First-principles data

Crystal & Case & Functional & Interatomic distance from Sr to the ligand's O donor atom [Å] & Shortest Sr–O(water) distance [Å] & Longest Sr–OH2 bond length [Å] \\
\hline
aqueous [Sr(NO3)(H2O)8]⁺ & capped square antiprismatic, singlet, ligand bound by 1 O; ligand, in any protonation state: nitrate & B3LYP-D4/C-PCM with no outer waters & 2.745 & 2.636 & 2.692 \\